crystal; symmetry; system; functional; dNN(F–B) at q = +1 [Å]; dNN(F–B) at q = 0 [Å]
zinc blende BP; F-43m; fluorine interstitial (F_i); HSE06; 1.46; 1.42
cubic BAs; -; fluorine interstitial (F_i); HSE06; 1.44; 1.42